Simulation summary

1. amorphous InGaZnO4 (cooled at 270 K/ps), In atom (bonded to 5 O; 3.59 Å from the defect) at an O vacancy holding one H (charge -1; as H on metal; the missing O was bonded to 2 In, 1 Ga and 1 Zn; nearest metals Ga at 1.8 Å, Zn at 1.9 Å, In at 2.3 Å, In at 3.5 Å and In at 3.6 Å): r2SCAN (remark: not checked against measurements; a learned potential made the glass; metals trap two of the electrons, and in HSE06 such forms are almost never as stable as charge +1; includes a lasting rearrangement of the glass; without the cell's charged background, about 0.2 eV higher per unit of positive charge; with the core hole its sign may differ) initial-state In 1s binding-energy shift (relative to its element's mean in the defect-free film) -0.14 eV, initial-state In 1s binding-energy shift (relative to the same atom without the defect) -0.08 eV